[PBEsol at r2SCAN's lattice] cubic Y2O3 in Ia-3, interstitial H next to interstitial H, charge 0, C1 symmetry, local vibrational mode: the 2nd highest of 6 (remark: the structure may be metastable in r2SCAN): harmonic wavenumber = 1179 cm-1
[rev-vdW-DF2] β-Si3N4(0001) with 6.0 NH2 and 6.0 NH per nm², band of the bend of CH bonded to two C and Ru (mixed with the C-C stretch of CH2 bonded to two C; the 4th highest in wavenumber of 7 such; one mode per cell) at the reacting site after the step Ru(chd)(CO)3 → Ru(chd)(CO)2* + CO (chd = 1,3-cyclohexadiene), 1.5 nm² cell (remark: such values missed their lab check in r2SCAN+rVV10; the product may have lower forms): harmonic wavenumber = 1059 cm-1
[PBEsol] bare Ge(100), with buckled dimers (p(2×2)), band of the rock of CH3 bonded to N (mixed with the rock of CH3 bonded to C; N-C stretch of CH2 bonded to C and N; the higher in wavenumber of 2 such; 6 modes per cell) at the reacting site after the step Hf(NEtMe)4 → Hf(NEtMe)3* + NEtMe*, 1.3 nm² cell (remark: another conformer than in r2SCAN+rVV10; the product may have lower forms): harmonic wavenumber (intensity-weighted mean) = 1138 cm-1
[rev-vdW-DF2] Si0.5Ge0.5(100)-(2×1) with the single dangling bond of every dimer atom passivated by H, band of the umbrella of CH3 bonded to C (3 modes per cell) at the reacting site after the step Si-H* + Hf(NEtMe)4 → Si-Hf(NEtMe)3* + HNEtMe, cell area 1.2 nm² (remark: one random arrangement of the alloy; the product may have lower forms): harmonic wavenumber (intensity-weighted mean) = 1347 cm-1